Computed values

Within DFT-PBEsol, TiSi [Cmmm] is found to have a V/N of 14.1 Å3/atom.